crystal  space group  functional  formation energy [eV per atom]
Gd2Sn2O7  Fd-3m  r2SCAN  -2.80
Mg2ScAsSe2  P3m1  r²SCAN+rVV10  -1.45